At the HISS level, Si on Ga's site near the interface of amorphous SiO2 on amorphous InGaZnO4 (1.8 Å into the amorphous InGaZnO4 from interface 2, at a site bonded to 5 O, Fermi level at the VBM of amorphous InGaZnO4, against Si and α-Ga) (remark: one site in one model; not converged with the cell's size; a hybrid's energy for a metal is a doubtful reference; not checked against measurements) shows a formation energy for a defect charge of +1 of -4.78 eV.